First-principles data

clean tungsten (110) surface, reaction C7H5O* + H2O → benzaldehyde + OH* at a full inhibitor layer of benzaldehyde (bound by benzaldehyde → C7H5O* + ½ H2; 2.0 per nm²), at a gas pressure of 10 Pa, in a 1.48 nm² simulation cell by transition-state theory on optB88-vdW//r²SCAN+rVV10 (remark: r2SCAN+rVV10 missed its lab check on layers' densities and losses; includes a rearrangement of the surface; the loss may only thin the layer) → log10 of the net rate per site in s⁻¹, ignoring competing reactions (150 °C) -27.8, log10 of the net rate per site in s⁻¹, ignoring competing reactions (250 °C) -19.3, log10 of the net rate per site in s⁻¹, ignoring competing reactions (350 °C) -14.7, log10 of the net rate per site in s⁻¹, ignoring competing reactions (450 °C) -11.5
amorphous SiO$_2$ with 4.1 OH/nm², reaction O-H* + MoO2Cl2 → O-MoO2Cl* + HCl at a full inhibitor layer of pivalic acid (bound by tBuCOOH + OH* → C5H9O2* + H2O; 2.8 per nm²), less one molecule per cell,, at a gas pressure of 10 Pa, in a 1.45 nm² simulation cell by transition-state theory on HSE06-D3(BJ)//r²SCAN+rVV10 (remark: not checked against measurements; one patch of a glass that a learned potential made; the slab has a lower form; with estimated vibrations) → log10 of the net rate per site in s⁻¹, ignoring competing reactions (250 °C) -0.9, log10 of the net rate per site in s⁻¹, ignoring competing reactions (400 °C) -0.9, log10 of the net rate per site in s⁻¹, ignoring competing reactions (550 °C) -0.9
clean ruthenium (0001) surface, reaction [C2H3O2]* + Ru(dmpd)2 → dmpd* + [C2H3O2]Ru(dmpd)* (Ru(dmpd)2 = bis(2,4-dimethylpentadienyl)ruthenium) at a full inhibitor layer of acetic acid (bound by AcOH → C2H3O2* + ½ H2; 7.6 per nm²), at a gas pressure of 10 Pa, in a 1.57 nm² simulation cell by transition-state theory on rev-vdW-DF2//r²SCAN+rVV10 (remark: not checked against measurements; a surface atom is drawn up, over an unknown barrier; from a constrained structure, not a true saddle; its electronic state is in doubt; the final products' energy is unknown; with estimated vibrations) → log10 of the net rate per site in s⁻¹, ignoring competing reactions (150 °C) -97.3, log10 of the net rate per site in s⁻¹, ignoring competing reactions (250 °C) -79.3, log10 of the net rate per site in s⁻¹, ignoring competing reactions (350 °C) -66.9
amorphous HfO$_2$ with 6.7 OH/nm², reaction PhPO3H2 → C6H6O3P* + H* (by O-H scission; PhPO3H2 = phenylphosphonic acid), at a gas pressure of 10 Pa, in a 1.19 nm² simulation cell by transition-state theory on ωB97M-V//r²SCAN+rVV10 (remark: r2SCAN+rVV10 missed its lab check on sticking probabilities; no saddle was found; one patch of a glass that a learned potential made; the product can fall back, so it assumes a further step that takes 1 s) → log10 of the net rate per site in s⁻¹, ignoring competing reactions (150 °C) 4.3, log10 of the net rate per site in s⁻¹, ignoring competing reactions (250 °C) 4.3, log10 of the net rate per site in s⁻¹, ignoring competing reactions (350 °C) 3.3, log10 of the net rate per site in s⁻¹, ignoring competing reactions (450 °C) 0.6
amorphous Ta$_2$O$_5$ with 4.7 OH/nm², reaction O-H* + MoO2Br2 → O-MoOBr2(OH)*, at a gas pressure of 10 Pa, in a 1.27 nm² simulation cell by transition-state theory on rev-vdW-DF2//r²SCAN+rVV10 (remark: this method missed its lab check on sticking probabilities; a higher saddle may lie on the way; includes a surface proton's move; one patch of a glass that a learned potential made; other bonds change too; the product can fall back, so it assumes a further step that takes 1 s; the slab has a lower form; with estimated vibrations) → log10 of the net rate per site in s⁻¹, ignoring competing reactions (150 °C) 0.1, log10 of the net rate per site in s⁻¹, ignoring competing reactions (250 °C) -2.1, log10 of the net rate per site in s⁻¹, ignoring competing reactions (350 °C) -4.1, log10 of the net rate per site in s⁻¹, ignoring competing reactions (450 °C) -5.5
clean copper (111) surface, reaction Ru(EtCp)2 → Ru(EtCp)* + EtCp* (Ru(EtCp)2 = bis(ethylcyclopentadienyl)ruthenium) at a full inhibitor layer of methanesulfonic acid (bound by MeSO3H → CH3SO3* + ½ H2; 5.4 per nm²), less one molecule per cell,, at a gas pressure of 10 Pa, in a 1.48 nm² simulation cell by transition-state theory on optB88-vdW//r²SCAN+rVV10 (remark: not checked against measurements; a surface atom is drawn up, over an unknown barrier; from a constrained structure, not a true saddle; the final products' energy is unknown; the inhibitors move aside, over an unknown barrier; the reference layer relaxed to a lower form; with estimated vibrations) → log10 of the net rate per site in s⁻¹, ignoring competing reactions (150 °C) -18.6, log10 of the net rate per site in s⁻¹, ignoring competing reactions (250 °C) -15.1, log10 of the net rate per site in s⁻¹, ignoring competing reactions (350 °C) -12.8
a-Si$_3$N$_4$ with 4.3 NH$_2$/nm² and 4.3 NH/nm², reaction [C2H3O2]* + Hf(MeCp)2Me(OMe) → Me* + [C2H3O2]Hf(MeCp)2(OMe) (Hf(MeCp)2Me(OMe) = methoxo(methyl)bis(methylcyclopentadienyl)hafnium) at a full inhibitor layer of acetic acid (bound by AcOH + NH2* → C2H3O2* + NH3; 4.3 per nm²), less one molecule per cell,, at a gas pressure of 10 Pa, in a 1.16 nm² simulation cell by transition-state theory on r²SCAN+rVV10 (remark: not checked against measurements; an unconfirmed saddle; its edge-sharing tetrahedra may be unusually reactive; one patch of a glass that a learned potential made; the slab has a lower form; with estimated vibrations) → log10 of the net rate per site in s⁻¹, ignoring competing reactions (150 °C) -20.1, log10 of the net rate per site in s⁻¹, ignoring competing reactions (250 °C) -17.2, log10 of the net rate per site in s⁻¹, ignoring competing reactions (350 °C) -15.3
bare TiN(100), reaction Ru(chd)(CO)3 → Ru(chd)(CO)2* + CO* (Ru(chd)(CO)3 = tricarbonyl(1,3-cyclohexadiene)ruthenium) at a full inhibitor layer of butanal (bound by butanal → C4H7O* + ½ H2; 5.6 per nm²), 1.78 nm² cell, gas at 10 Pa by transition-state theory on rev-vdW-DF2//r²SCAN+rVV10 (remark: not checked against measurements; a structure isn't fully relaxed; from a constrained structure, not a true saddle; its electronic state is in doubt; the final products' energy is unknown; with estimated vibrations) → log10 of the net rate per site in s⁻¹, ignoring competing reactions (150 °C) -63.5, log10 of the net rate per site in s⁻¹, ignoring competing reactions (250 °C) -51.9, log10 of the net rate per site in s⁻¹, ignoring competing reactions (350 °C) -44.0
amorphous Al$_2$O$_3$ with 7.2 OH per nm², carrying the product of O-H* + WF$_6$ → O-WF$_5$* + HF, reaction WF5* + H2 → WHF4* + HF, at a gas pressure of 10 Pa, in a 1.11 nm² simulation cell by transition-state theory on r²SCAN+rVV10 (remark: not checked against measurements; one patch of a glass that a learned potential made; the precursor's own reaction is doubtful; the slab has a lower form) → log10 of the net rate per site in s⁻¹, ignoring competing reactions (150 °C) -16.9, log10 of the net rate per site in s⁻¹, ignoring competing reactions (250 °C) -13.3, log10 of the net rate per site in s⁻¹, ignoring competing reactions (350 °C) -10.8, log10 of the net rate per site in s⁻¹, ignoring competing reactions (450 °C) -9.0
amorphous TiO$_2$ with 4.1 OH/nm², reaction Ru(EtCp)2 → Ru(EtCp)* + EtCp* (Ru(EtCp)2 = bis(ethylcyclopentadienyl)ruthenium), at a gas pressure of 10 Pa, in a 1.46 nm² simulation cell by transition-state theory on r²SCAN+rVV10 (remark: this method missed its lab check on sticking probabilities; a higher saddle may lie on the way; one patch of a glass that a learned potential made; the product can fall back, so it assumes a further step that takes 1 s; the saddle covers only part of the step; the saddle may be that of another motion; with estimated vibrations) → log10 of the net rate per site in s⁻¹, ignoring competing reactions (150 °C) -24.6, log10 of the net rate per site in s⁻¹, ignoring competing reactions (250 °C) -20.3, log10 of the net rate per site in s⁻¹, ignoring competing reactions (350 °C) -19.2, log10 of the net rate per site in s⁻¹, ignoring competing reactions (450 °C) -18.6
Si(100)-(2×1), with one H on each dimer atom, reaction Si-H* + HfCp2Cl2 → Si-Cl* + HfH(C5H5)2Cl (HfCp2Cl2 = dichlorobis(cyclopentadienyl)hafnium), 1.18 nm² cell, gas at 10 Pa by transition-state theory on r²SCAN+rVV10 (remark: this method missed its lab check on sticking probabilities) → log10 of the net rate per site in s⁻¹, ignoring competing reactions (150 °C) -11.8, log10 of the net rate per site in s⁻¹, ignoring competing reactions (250 °C) -9.8, log10 of the net rate per site in s⁻¹, ignoring competing reactions (350 °C) -8.5, log10 of the net rate per site in s⁻¹, ignoring competing reactions (450 °C) -7.5
clean cobalt (0001) surface, reaction HfI4 → HfI3* + I*, at a gas pressure of 10 Pa, in a 0.84 nm² simulation cell by transition-state theory on r²SCAN+rVV10 (remark: this method missed its lab check on sticking probabilities; the product can fall back, so it assumes a further step that takes 1 s) → log10 of the net rate per site in s⁻¹, ignoring competing reactions (150 °C) -1.2, log10 of the net rate per site in s⁻¹, ignoring competing reactions (250 °C) -1.0, log10 of the net rate per site in s⁻¹, ignoring competing reactions (350 °C) -0.8, log10 of the net rate per site in s⁻¹, ignoring competing reactions (450 °C) -0.7